Simulation summary

Task: estimate the revPBE result for BeGa2Ti3 [P-3m1] (remark: doubtful: it includes the strain energy of another functional's geometry).
Answer: energy of mixing from BeTi and GaTi in the Pm-3m structure 11.87 meV/atom